Calculated properties

r²SCAN+rVV10 gives GeTaSe4 in #6 a formation energy of -0.6 eV/atom.
r²SCAN+rVV10 predicts that Mo2WO7 in #14 has a formation energy of -2.2 eV/atom.
DFT (r2SCAN) gives Mn3Ti2Zr3 in #5 a formation energy of -0.1 eV/atom.
r²SCAN+rVV10 gives In2GeSe5 in #166 a formation energy of -0.3 eV/atom.
DFT (r2SCAN) predicts that CuAuSe in Pnma has a formation energy of -0.1 eV/atom.
DFT (r2SCAN) predicts that Cu3GaO3 in Immm has a formation energy of -0.9 eV/atom.
DFT (r2SCAN) predicts that Co4Rh5Pt in Amm2 has a formation energy of 0.0 eV/atom.
DFT (r2SCAN) gives Ru3Tc in #187 a formation energy of 0.0 eV/atom.